At the SCAN level, Al₆CoIr₂NbTi₂ (space group Amm2, No. 38) (remark: doubtful: it includes the strain energy of another functional's geometry) shows an energy of mixing from Ti3CoIr2Al6 and Nb3CoIr2Al6 in the Cmmm structure of -12.10 meV/atom.